{"formula": "layer of H atoms adsorbed on the (010) surface of NiSi terminated by Ni and Si", "case": "axes b < a < c, 10.4 H atoms/nm²", "xc": "BEEF-vdW on rescaled rev-vdW-DF2 geometries", "remark": "the same calculation in rev-vdW-DF2 missed its lab check on pure metals", "mean adsorption energy per H atom (H taken from gaseous ½ H2, negative if exothermic) [eV]": -0.25}
{"formula": "H/Mo(100) adlayer", "case": "10.1 H atoms/nm²", "xc": "rev-vdW-DF2", "remark": "this method missed its lab check on pure metals", "mean adsorption energy per H atom (H taken from gaseous ½ H2, negative if exothermic) [eV]": -0.62}